Simulation summary

| compound | system | functional | lattice constant a [Å] | lattice constant c [Å] | change in volume per atom [%] |
|---|---|---|---|---|---|
| n = 3 Ruddlesden–Popper Ti3Sr4O10 | In_Sr defect (9-fold site), 12.5% In | r2SCAN meta-GGA | 3.895 | 28.04 | -0.884 |